First-principles data

1. K2HgGeTe4 [I-42m], (211) surface: r2SCAN surface energy 0.25 J/m²
2. (112)-oriented chalcopyrite BeSiN$_2$ surface: r2SCAN+rVV10 surface energy 3.64 J/m²